First-principles data

According to r²SCAN, the (01-15) surface plane of Al3Ga5GeO14 in R3, No. 146 has an E_surf of 1.51 J m-2.
According to r²SCAN, the (131) surface plane of platinum germanide Pt11Ge6 in C222, No. 21 has an E_surf of 0.99 J m-2.